First-principles data

Compound, Case, Functional, Remark, Molecular ΔE_ads (negative for binding) [eV]
OH-terminated amorphous SiO2 (4.1 OH nm⁻²), "bis(cyclopentadienyl)dimethylhafnium adsorbed, lateral cell area: 1.45 nm²", rev-vdW-DF2//r2SCAN+rVV10, not checked against measurements; one patch of a glass that a learned potential made; the slab has a lower form, -1.09
bare W(110) slab, "SiH2I2 adsorbed on a full inhibitor layer of (dimethylamino)trimethylsilane (bound by SiMe3(NMe2) → SiC5H14N* + ½ H2; 2.0 per nm²), less one molecule per cell,, lateral cell area: 1.48 nm²", optB88-vdW//r2SCAN+rVV10, not checked against measurements, -3.12
"amorphous Si3N4, surface groups: 4.3 NH2/nm² + 4.3 NH/nm²", "RuO4 adsorbed on a full inhibitor layer of acetic acid (bound by AcOH + NH2* → C2H3O2* + NH3; 4.3 per nm²), lateral cell area: 1.16 nm²", HSE06-D3(BJ)//r2SCAN+rVV10, not checked against measurements; one patch of a glass that a learned potential made; the slab has a lower form, -0.65
bare Ru(0001) slab, "HfCl4 adsorbed on a full inhibitor layer of 2,2,6,6-tetramethyl-3,5-heptanedione (enol) (bound by Hthd → C11H19O2* + ½ H2; 1.9 per nm²), lateral cell area: 1.57 nm²", rev-vdW-DF2//r2SCAN+rVV10, not checked against measurements, -0.41